Q: What does HSE06 give for a germanium dangling bond with three silicon neighbors near the interface between SiO2 and relaxed Si0.75Ge0.25(001) (0.5 Å into the Si0.75Ge0.25 from interface 2, total charge 0, reaction: Ge• + HF → Ge-F + H) (remark: one path at one site in one model; the released atom ends up bonded, not free; the products have a lower arrangement; not checked against measurements)?
A: The final-state energy relative to the isolated neutral dangling bond and gas-phase HF is 0.08 eV.

Task: estimate the LC-ωPBE result for the Si dangling bond with one back bond each to Ge, O and Si near the SiO2/Si0.5Ge0.5(001) interface (Si0.5Ge0.5 strained to Si) (0.7 Å into the Si0.5Ge0.5 from interface 2, total charge 0, reaction: Si• + HF → Si-F + H) (remark: one path at one site in one model; the released atom ends up bonded, not free; an end point may not be fully relaxed; the path dips below its end; not checked against measurements).
Answer: final-state energy relative to the isolated neutral dangling bond and gas-phase HF -0.37 eV